Task: estimate the r2SCAN+rVV10 result for a loss peak (mostly the O-H stretch of weakly hydrogen-bonded OH bonded to Si) in the infrared difference spectrum (after less before, reacting groups only, field normal to the surface, 20 cm-1 line width) of the step Ga-O-H* + HfCl4 → Ga-O-HfCl3* + HCl (earlier: GaMe3 binds at O-H and loses Me as CH4, then H2O replaces the grafted group's Me with OH, releasing CH4 (twice)) on α-cristobalite SiO2(101) with 4.9 single silanols per nm² (1.6 nm² cell) (remark: not checked against measurements; the product may have lower forms).
Answer: lost infrared intensity, normalised to one cell and quoted for a single line of matching height 2.9 km/mol

Task: estimate the DD-r2SCAN result for Hf on Si's site next to interstitial O in beta-Si3N4 [P63/m] (net spin 0 μB at charge 0 and 1 μB at charge -1) (remark: a lower electronic state was found; one charge is never the lowest (negative U); such values missed their lab check).
Answer: E_em^vert (e⁻ capture, initial q = 0) 0.76 eV, vertical excitation energy from the defect level to the CBM, initial charge state -1 6.71 eV, vertical emission energy for radiative capture of a hole by the defect in charge state -1 0.24 eV and vertical optical ionization energy, hole to the valence band, initial charge state 0 6.19 eV